* BaP$_3$ in P2$_1$/c, No. 14, conduction electrons: r2SCAN + spin-orbit coupling thermopower at 600 K for a doping level of 1e+18 cm⁻³ -730 μV/K, thermopower at 600 K for a doping level of 1e+19 cm⁻³ -532 μV/K, thermopower at 600 K for a doping level of 1e+20 cm⁻³ -334 μV/K, thermopower at 600 K for a doping level of 1e+21 cm⁻³ -145 μV/K
* half-Heusler HoPtSb: r2SCAN meta-GGA mean LO phonon frequency ω$_{LO}$ 17 meV
* CuTaO3 in Pnma: r2SCAN + spin-orbit coupling (remark: The undoped crystal's own electrons and holes change the coefficient by 10 μV/K or more up to 10¹⁸ per cm³ at 600 K and up to 10²⁰ at 900 K, and the second set's often at heavier doping and lower temperature too. Those values, of which some even have their sign reversed, hang on the gap, and on giving electrons and holes the same relaxation time. r2SCAN usually makes a gap too narrow. HSE06 gives these bands a gap of 2.03 eV; The holes are so heavy that they may hop rather than move in bands, which the calculation assumes) Seebeck coefficient S (undoped, DOS scattering, 600 K) -724 μV/K, Seebeck coefficient S (undoped, DOS scattering, 900 K) -518 μV/K
* Sr$_{11}$In$_7$ in Fm$\bar{3}$m, No. 225: r2SCAN meta-GGA mean coefficient of linear thermal expansion at 100 K 15.5 ppm/K, mean coefficient of linear thermal expansion at 200 K 17.1 ppm/K, mean coefficient of linear thermal expansion at room temperature 17.4 ppm/K, mean coefficient of linear thermal expansion at 400 K 17.5 ppm/K, mean coefficient of linear thermal expansion at 500 K 17.6 ppm/K, mean coefficient of linear thermal expansion at 700 K 17.6 ppm/K
* Bi2NiMnO6 in C2/c: r2SCAN+U and PBEsol+U ε$_∞$ 8.65, ionic dielectric constant 39.4, refractive index 2.94, optical anisotropy Δn 0.113, sub-bandgap reflectance 0.243, optical polarizability 20.1 Å³ per formula unit
* TaNbO$_5$ in Pnma, No. 62: r2SCAN meta-GGA (remark: has imaginary modes; without LO-TO splitting) highest optical phonon frequency at Γ 1021 cm^-1
* Ba$_2$Cu$_2$Cd$_2$S$_5$ in C2/m, No. 12, for T = 300 K: r2SCAN meta-GGA phonon frequency below which 50% of the heat is carried for a grain size of 100 nm 52 cm^-1, phonon frequency below which 90% of the heat is carried for a grain size of 100 nm 100 cm^-1
* KSb$_4$F$_{13}$ in I$\bar{4}$, No. 82: r2SCAN meta-GGA static dielectric constant 15.4
* EuTl2 in P63/mmc: r2SCAN meta-GGA linear strain along a (%) per 1% increase in volume 0.23, Δc/c (%) per 1% ΔV/V 0.55
* BiCoO(PO$_4$) in P2$_1$/c, No. 14: r2SCAN+U and HSE06 static dielectric constant 13.5
* BiSb$_3$S$_6$ in P2$_1$/m, No. 11: r2SCAN+rVV10 energy above hull (E$_{hull}$) 22 meV atom⁻¹, cohesive energy 3.27 eV/atom, mass density 5.10 g cm⁻³, energy of formation including the spin-orbit interaction -0.289 eV/atom
* CaMgGeO4 in Pnma, electrons: r2SCAN + spin-orbit coupling thermopower at room temperature for a doping level of 1e+18 cm⁻³ -386 μV/K, thermopower at room temperature for a doping level of 1e+19 cm⁻³ -197 μV/K, thermopower at room temperature for a doping level of 1e+20 cm⁻³ -61 μV/K
* CaYAsSe in R3m, No. 160, for T = 300 K: r2SCAN+rVV10 κ$_L$,a 11 W/(m·K), lattice thermal conductivity κ$_l$ in the b direction 11 W/(m·K), κ$_L$ along c 7.1 W/(m·K)
* Ga$_2$Te$_5$ (digallium pentatelluride) in Cmc2$_1$, No. 36, for T = 300 K: r2SCAN+rVV10 median group velocity of heat-carrying phonons along the direction of highest thermal conductivity 1.2 km s⁻¹, κ-weighted median phonon lifetime for transport along the most conductive direction 16 ps
* C$_2$H$_5$N$_3$OS in P2$_1$/c, No. 14: r2SCAN+rVV10 c$_V$(298 K) 1.07 J g⁻¹ K⁻¹
* Ba$_3$SiO$_5$ (tribarium silicate) in I4/mcm, No. 140: HSE06 hybrid DFT ε$_∞$ 3.38, refractive index 1.84, optical anisotropy Δn 0.009, sub-bandgap reflectance 0.087, optical polarizability 15.9 Å³ per formula unit